LaBiO2Te (Cmcm, No. 63) / GGA-PBE / crystallographic density Dx 7.77 g/cm^3 / energy relative to the most stable decomposition products 70 meV per atom / cohesion energy 5.01 eV atom⁻¹
Tl3SnF5 (I4, No. 79) / GGA-PBEsol / crystallographic density Dx 7.42 g/cm^3
EuRhSn2 (Cmcm, No. 63) / r²SCAN / crystallographic density Dx 8.80 g/cm^3 / energy relative to the most stable decomposition products -25 meV per atom / cohesion energy 4.26 eV atom⁻¹ / N(EF) 0.59 per eV per atom
Al(OH)F2·H2O (Cmc21) / r²SCAN+rVV10 / crystallographic density Dx 2.51 g/cm^3 / energy relative to the most stable decomposition products 12 meV per atom / cohesion energy 4.54 eV atom⁻¹
Na2Ga2As2O (P-6m2, No. 187) / r²SCAN / crystallographic density Dx 4.23 g/cm^3 / energy relative to the most stable decomposition products 13 meV per atom / cohesion energy 3.29 eV atom⁻¹
BaZnBr4 (I4_1/a, No. 88) / r²SCAN+rVV10 / crystallographic density Dx 4.50 g/cm^3 / energy relative to the most stable decomposition products 18 meV per atom / cohesion energy 3.41 eV atom⁻¹
CsCrBr2Cl (Cc, No. 9) / r²SCAN+rVV10 / crystallographic density Dx 4.32 g/cm^3 / energy relative to the most stable decomposition products 1 meV per atom / cohesion energy 3.37 eV atom⁻¹
FrFeF3 (C2) / r²SCAN+U / crystallographic density Dx 6.22 g/cm^3 / energy relative to the most stable decomposition products -12 meV per atom
Ag2AlBS4 (Pc, No. 7) / r²SCAN / crystallographic density Dx 4.23 g/cm^3 / cohesion energy 4.03 eV atom⁻¹
RbEuAs2O7 (R3m, No. 160) / r²SCAN / crystallographic density Dx 3.85 g/cm^3 / energy relative to the most stable decomposition products 58 meV per atom / cohesion energy 4.55 eV atom⁻¹
NaNbSe2 (P6_3/mmc, No. 194) / r²SCAN+rVV10 / crystallographic density Dx 5.64 g/cm^3 / energy relative to the most stable decomposition products -41 meV per atom / cohesion energy 4.53 eV atom⁻¹
CsBa2Cr2F9 (C2, No. 5) / r²SCAN+U / crystallographic density Dx 5.13 g/cm^3 / energy relative to the most stable decomposition products 112 meV per atom
Cu2Be (I4/mcm, No. 140) / r²SCAN / crystallographic density Dx 7.38 g/cm^3 / energy relative to the most stable decomposition products 31 meV per atom / cohesion energy 3.91 eV atom⁻¹ / N(EF) 0.20 per eV per atom
Y2NiPtO6 (P2_1/c, No. 14) / GGA-PBE / crystallographic density Dx 7.52 g/cm^3 / energy relative to the most stable decomposition products 73 meV per atom / cohesion energy 5.84 eV atom⁻¹
KSn2As2 (P6_3/mmc, No. 194) / r²SCAN / crystallographic density Dx 4.52 g/cm^3 / cohesion energy 2.92 eV atom⁻¹ / N(EF) 0.288 per eV per atom
FeThI5Br (Cc, No. 9) / r²SCAN+U / crystallographic density Dx 4.92 g/cm^3 / energy relative to the most stable decomposition products 19 meV per atom
Sr2HfO4 (P21/c) / r²SCAN / crystallographic density Dx 6.51 g/cm^3 / energy relative to the most stable decomposition products 13 meV per atom / cohesion energy 6.49 eV atom⁻¹
Li2ZnSiSe4 (Pc, No. 7) / r²SCAN+rVV10 / crystallographic density Dx 3.91 g/cm^3 / energy relative to the most stable decomposition products -18 meV per atom / cohesion energy 3.54 eV atom⁻¹
CaAgAs (P-62m, No. 189) / GGA-PBE / crystallographic density Dx 5.66 g/cm^3 / energy relative to the most stable decomposition products -64 meV per atom / cohesion energy 3.26 eV atom⁻¹ / N(EF) 0.006 per eV per atom
Ba3Sn3O8(OH)2 (Pm, No. 6) / r²SCAN+rVV10 / crystallographic density Dx 6.41 g/cm^3 / energy relative to the most stable decomposition products 72 meV per atom / cohesion energy 5.04 eV atom⁻¹
MnO(OH) (Cm, No. 8) / r²SCAN / crystallographic density Dx 3.95 g/cm^3 / energy relative to the most stable decomposition products 31 meV per atom / cohesion energy 4.49 eV atom⁻¹; vs observed: MnO(OH) (manganite, P21/c): density = 4.4 g/cm³ (specific gravity of mineral)
ordered Ge0.5Si0.5O2 (I-4, No. 82) / GGA-PBE / crystallographic density Dx 2.86 g/cm^3 / energy relative to the most stable decomposition products 13 meV per atom / cohesion energy 5.64 eV atom⁻¹
LaPd2Ga3 (P6/mmm, No. 191) / r²SCAN / crystallographic density Dx 8.46 g/cm^3 / energy relative to the most stable decomposition products 20 meV per atom / cohesion energy 4.24 eV atom⁻¹ / N(EF) 0.38 per eV per atom
Pd2Pt4Cu3Zn3 (P4/mmm, No. 123), no spin / r²SCAN / crystallographic density Dx 13.94 g/cm^3 / cohesion energy 4.33 eV atom⁻¹ / N(EF) 0.31 per eV per atom
Sr2FeMoO6 (P21/c) / r²SCAN+U / crystallographic density Dx 5.62 g/cm^3 / energy relative to the most stable decomposition products 5 meV per atom; vs observed: Sr2FeMoO6 (double perovskite, P4/mmm): density = 5714 kg/m³
U2Si (Pnma, No. 62) / r²SCAN / crystallographic density Dx 13.75 g/cm^3 / cohesion energy 5.48 eV atom⁻¹ / N(EF) 1.40 per eV per atom
NiScAsO6 (P312, No. 149) / r²SCAN+U / crystallographic density Dx 5.06 g/cm^3 / energy relative to the most stable decomposition products 53 meV per atom
TlScSe2 (P6_3/mmc, No. 194) / r²SCAN+rVV10 / crystallographic density Dx 6.61 g/cm^3 / energy relative to the most stable decomposition products -46 meV per atom / cohesion energy 4.45 eV atom⁻¹
TiWB3 (Cmcm, No. 63) / GGA-PBE / crystallographic density Dx 9.42 g/cm^3 / energy relative to the most stable decomposition products 0 meV per atom / cohesion energy 7.27 eV atom⁻¹ / N(EF) 0.27 per eV per atom
BaNb2(CN)8 (P422) / GGA-PBEsol / crystallographic density Dx 2.97 g/cm^3 / N(EF) 0.23 per eV per atom
BaCoO2 (P3121) / r²SCAN+U / crystallographic density Dx 5.63 g/cm^3 / energy relative to the most stable decomposition products -20 meV per atom
LuAlO3 perovskite / r²SCAN / crystallographic density Dx 8.37 g/cm^3 / energy relative to the most stable decomposition products 8 meV per atom / cohesion energy 6.90 eV atom⁻¹; vs observed: density = 8.34 g/cm³ (perovskite, single crystal)